Computed values

formula & symmetry & system & method & remark & result \\
\hline
Mn2SiWO7 & Cm & - & PET-OMat-S (machine-learned potential) & - & min. optical phonon freq. at Γ (imag. as negative) 77.57 cm^-1 \\
L12 Pt3Sn & - & (110)-plane biaxial strain: -0.75% & PBEsol & - & min. optical phonon freq. at Γ (imag. as negative) 87.81 cm^-1 \\
MgZnSeTe & R3m, No. 160 & - & PET-OMAD-S (machine-learned potential) & - & min. optical phonon freq. at Γ (imag. as negative) 36.47 cm^-1 \\
Zr3Ni3Sb4 & I-43d, No. 220 & 7.5 GPa & PET-OMAD-S (machine-learned potential) & - & min. optical phonon freq. at Γ (imag. as negative) 81.99 cm^-1 \\
ordered Si0.5Ge0.5 & R-3m, No. 166 & (0001)-plane biaxial strain: +2% & SevenNet-l3i5 (machine-learned potential) & - & min. optical phonon freq. at Γ (imag. as negative) 107.0 cm^-1 \\
Al5P2As2Sb & R3m, No. 160 & - & SevenNet-0 (machine-learned potential) & - & min. optical phonon freq. at Γ (imag. as negative) 47.21 cm^-1 \\
MoV3O8 & C2/m & - & SevenNet-l3i5 (machine-learned potential) & - & min. optical phonon freq. at Γ (imag. as negative) -122.4 cm^-1 \\
SiC & R-3m, No. 166 & ε = +1.6% along [11-20], all other strain components zero & AM05 & - & min. optical phonon freq. at Γ (imag. as negative) 192.1 cm^-1 \\
ordered PdGe0.25Si0.75 & R3, No. 146 & - & PET-OMat-S (machine-learned potential) & - & min. optical phonon freq. at Γ (imag. as negative) 66.52 cm^-1 \\
Ca2AuN & Fm-3m, No. 225 & - & MACE-MPA-0 (machine-learned potential) & - & min. optical phonon freq. at Γ (imag. as negative) -57.15 cm^-1 \\
IrWS & Pmn21 & - & PET-MAD-S 1.6 (machine-learned potential) & doubtful: it relaxed to a cell whose proportions differ from the given one's by over 8% & min. optical phonon freq. at Γ (imag. as negative) 75.35 cm^-1 \\
GeSi2 & C2/m, No. 12 & (001)-plane biaxial strain: +3% & Tersoff (force field) & - & min. optical phonon freq. at Γ (imag. as negative) 149.5 cm^-1 \\
anatase TiO2 & I41/amd, No. 141 & ε = -2.25% along [001], all other strain components zero & PET-OMat-S (machine-learned potential) & - & min. optical phonon freq. at Γ (imag. as negative) 111.9 cm^-1 \\
ordered Sn0.25Si0.75O2 & P3, No. 143 & - & PBEsol & - & min. optical phonon freq. at Γ (imag. as negative) -68.59 cm^-1 \\
MgAl3 & Cmmm & -3% biaxial strain in the (001) plane & MEAM (force field) & - & min. optical phonon freq. at Γ (imag. as negative) 149.6 cm^-1 \\
LaSc & P4/mmm, No. 123 & (001)-plane biaxial strain: +1% & optB88-vdW & - & min. optical phonon freq. at Γ (imag. as negative) 149.8 cm^-1 \\
HfNbZr2S8 & C222, No. 21 & - & PET-MAD-S 1.6 (machine-learned potential) & - & min. optical phonon freq. at Γ (imag. as negative) -27.86 cm^-1 \\
HgPbSe2 & P3m1, No. 156 & - & PBE & - & min. optical phonon freq. at Γ (imag. as negative) 15.18 cm^-1 \\
Ba3TaHf2O9 & P4/mmm, No. 123 & - & MACE-MPA-0 (machine-learned potential) & - & min. optical phonon freq. at Γ (imag. as negative) 64.60 cm^-1 \\
Al3As2Sb & I-4m2, No. 119 & (001)-plane biaxial strain: -2% & r2SCAN & - & min. optical phonon freq. at Γ (imag. as negative) 75.25 cm^-1; mean high-frequency relative permittivity 8.930; n∞ (orientational average) 2.988 \\
rock-salt ZrN & Fm-3m & +1.5% biaxial strain in the (001) plane & PET-MAD-S 1.6 (machine-learned potential) & - & min. optical phonon freq. at Γ (imag. as negative) 436.1 cm^-1 \\
α-BeCl2 & Ibam & +2% biaxial strain in the (100) plane & rVV10 & - & min. optical phonon freq. at Γ (imag. as negative) 80.13 cm^-1 \\
CaCN2 & R-3m, No. 166 & +3% shear deformation between [0001] and [1-100] & PBE & - & min. optical phonon freq. at Γ (imag. as negative) 234.2 cm^-1; mean high-frequency relative permittivity 3.349; n∞ (orientational average) 1.830 \\
Sc6YN7 & R-3m, No. 166 & - & PET-OMAD-S (machine-learned potential) & - & min. optical phonon freq. at Γ (imag. as negative) 92.34 cm^-1 \\
ZrSnS4 & P2/m, No. 10 & +1% [001] uniaxial strain & PET-OMAD-S+D3(BJ) (machine-learned potential) & - & min. optical phonon freq. at Γ (imag. as negative) 56.16 cm^-1 \\
Ru5Pt & P-6m2, No. 187 & - & MACE-MPA-0 (machine-learned potential) & - & min. optical phonon freq. at Γ (imag. as negative) 68.74 cm^-1 \\
MoWO5 & I4mm & - & MACE-MPA-0 (machine-learned potential) & - & min. optical phonon freq. at Γ (imag. as negative) -108.2 cm^-1 \\
PbHfO3 & Pm-3m, No. 221 & same cell size and shape as PbTiO3 & PBE & doubtful & min. optical phonon freq. at Γ (imag. as negative) -133.5 cm^-1 \\
HfNbCN & P4/mmm, No. 123 & - & MACE-MPA-0 (machine-learned potential) & - & min. optical phonon freq. at Γ (imag. as negative) 134.4 cm^-1 \\
Cu2GaAlO4 & P-3m1 & - & r2SCAN & - & min. optical phonon freq. at Γ (imag. as negative) 63.19 cm^-1 \\
GaS & - & sheet, both in-plane lattice constants changed by +2.4% & LDA & - & min. optical phonon freq. at Γ (imag. as negative) 67.97 cm^-1 \\
Li2ZrTeO6 & R3 & +1.6% biaxial strain in the (0001) plane & PBE & - & min. optical phonon freq. at Γ (imag. as negative) 146.8 cm^-1; mean high-frequency relative permittivity 4.382; n∞ (orientational average) 2.093; birefringence (ne − no) 0.035 \\